Calculated properties

At the r²SCAN+rVV10 level, octafluorocyclobutane adsorbed on Ge(100)-(2×1), with one H on each dimer atom (0.78 intact molecules per nm²) shows a shortest nonbonded distance from adsorbate C to surface H of 2.77 Å.